Computed values

compound  space group  theory  remark  highest optical phonon frequency at Γ [cm⁻¹]
Nb5Ag  Cmmm  MACE-MPA-0 (machine-learned potential)  without LO-TO splitting  197
Al6CuAg  Fm-3m  GGA-PBEsol  without LO-TO splitting  358